Calculated properties

gaseous LiH, name: lithium hydride | binary-encounter-Bethe (BEB) theory on G0W0 levels//ωB97X-D3(BJ) (remark: not checked against measurements) | E(σ_max) for electron-impact ionization 36 eV
gaseous MgH(NiPr2), name: (diisopropylamido)hydridomagnesium | binary-encounter-Bethe (BEB) theory on G0W0 levels//ωB97X-D3(BJ) (remark: not checked against measurements) | E(σ_max) for electron-impact ionization 69 eV
gaseous SnCl2(OMe2), name: dichloro(dimethyl ether)tin | binary-encounter-Bethe (BEB) theory on G0W0 levels//ωB97X-D3(BJ) (remark: not checked against measurements) | E(σ_max) for electron-impact ionization 68 eV
gaseous CFClBrI, name: bromochlorofluoroiodomethane | binary-encounter-Bethe (BEB) theory on G0W0 levels//ωB97X-D3(BJ) (remark: not checked against measurements) | E(σ_max) for electron-impact ionization 68 eV